First-principles data

Fm-3m NbC (100)/Ibam Ba2ZnBi2 (010) stack | r²SCAN+rVV10 with HSE06 band edges (remark: this method failed a lab check: a barrier's change between two metals on one substrate) | ΦBn: 0.29 eV | ΦBp: -0.25 eV